compound & case & theory & remark & C_Q(¹⁷O) [MHz] & electric field gradient asymmetry parameter \\
\hline
non-crystalline In-Zn oxide of metal composition In:Zn = 5:1 & O atom (bonded to 3 In; 2.98 Å from the defect) at an O vacancy holding one H (charge +1; as H on metal; the missing O was bonded to 1 In and 2 Zn; nearest metals In at 1.8 Å, Zn at 2.1 Å, Zn at 2.7 Å, In at 3.6 Å and In at 3.6 Å) & r2SCAN meta-GGA & such values missed their lab check; a learned potential made the glass & 5.58 & 0.35 \\